optB88-vdW//rev-vdW-DF2 run on Si2H6* dissociation to SiH3SiH2* + H* on N(CH3)2/Mo(110) with 4.5 N(CH3)2 species/nm², supercell area of 1.12 nm² (remark: the same calculation in rev-vdW-DF2 missed its lab check on clean surfaces' barriers; it may split as it lands; the saddle is mainly another motion than the bond's breaking) finished: Ea from the adsorbed reactant = 0.96 eV
RPBE//rev-vdW-DF2 run on CH3CH2I* dissociation to CH2CH2I* + H* on CH3/Ru(0001) with 5.9 CH3 species/nm², supercell area of 1.02 nm² (remark: the saddle is mainly another motion than the bond's breaking; further bonds break past the saddle; the top lies below the separated reactants or products) finished: Ea from the adsorbed reactant = 0.28 eV
rev-vdW-DF2 run on dissociation of adsorbed CH3CH2CH3 into adsorbed CH3CH2CH2 and an adsorbed H atom on Al-terminated γ-TiAl(110) (remark: this method missed its lab check) finished: Ea from the adsorbed reactant = 1.49 eV, ETS relative to the gas-phase reactant = 1.23 eV
rev-vdW-DF2 run on the reaction cyclo[CH2CH2CH2CH2CH2CH2CH2CH2]* → cyclo[CH2CH2CH2CH2CH2CH2CH2CH]* + H* on Si-terminated PtSi(011) (axes b < a < c) (remark: this method missed its lab check) finished: Ea from the adsorbed reactant = 1.19 eV, ETS relative to the gas-phase reactant = 0.60 eV
RPBE//rev-vdW-DF2 run on reaction Mo(N(CH3)2)2* → Mo(N(CH3)2)* + N(CH3)2* on Si-terminated Mo3Si(110) finished: Ea from the adsorbed reactant = 0.30 eV
optB88-vdW//rev-vdW-DF2 run on decomposition of chemisorbed or physisorbed CH3CCH to surface-bound CH3CC and H on Al/Rh-terminated RhAl(110) (remark: the same calculation in rev-vdW-DF2 missed its lab check) finished: Ea from the adsorbed reactant = 1.40 eV, ETS relative to the gas-phase reactant = -0.80 eV
optB88-vdW//rev-vdW-DF2 run on the reaction RhCl(CO)2* → Rh(CO)2* + Cl* on Rh(111) precovered with 6.0 CH3 per nm², 1.01 nm² cell (remark: the same calculation in rev-vdW-DF2 missed its lab check on clean surfaces' barriers; the layer rearranges into a higher form than its reference, and a lower one may exist; the search may have missed a lower arrangement of the layer) finished: Ea from the adsorbed reactant = 0.37 eV, ETS relative to the gas-phase reactant = -2.76 eV, transition-state energy relative to that on the clean surface, both referenced to the gas phase = 0.54 eV
r2SCAN+rVV10//rev-vdW-DF2 run on surface step CH3CH2CH2CH(ads) → CH3CH2CH2C(ads) + H(ads) on CsCl-structured RuSi(110) with mixed Ru/Si termination (remark: the same calculation in rev-vdW-DF2 missed its lab check) finished: Ea from the adsorbed reactant = 0.22 eV